Q: What does r2SCAN+rVV10 give for a (20-1)-oriented surface of Ge2Sb2Te5 (GST-225) (Cm, monoclinic) (Te-terminated, with Sb beneath and, on the other side, Te-terminated, with Ge beneath)?
A: The average surface energy is 0.31 J/m2 and the azimuthally averaged mean surface stress (tensile > 0) is -0.1 N/m.

Q: What does r2SCAN+rVV10 with HSE06 band edges give for a Nb-on-Zr substitution in Cs2Ac2ZrSe6 (C2/m, monoclinic)?
A: The E_ZPL (hole capture, initial charge 0) is 1.43 eV, the relaxation energy for hole capture in charge state 0 is 0.33 eV, the mean phonon energy Eph for capture of a hole by the 0 charge state is 22 meV, the Huang–Rhys factor (lower bound) for hole capture in the 0 charge state is 15.3, the classical barrier height Eb for nonradiative h⁺ capture at q = 0 is 0.91 eV and the PL band maximum ħω_max for radiative capture of a VBM hole in charge state 0 is 1.10 eV.